Compound	Space group	Method	Enthalpy of formation [eV per atom]
Sn2SrBaSb	No. 44	r2SCAN+rVV10	-0.8
MnC4N6	No. 136	DFT-r2SCAN	0.2
NiMg11Y	No. 12	DFT-r2SCAN	0.0
Ti3Zr2ScN6	No. 12	DFT-r2SCAN	-2.0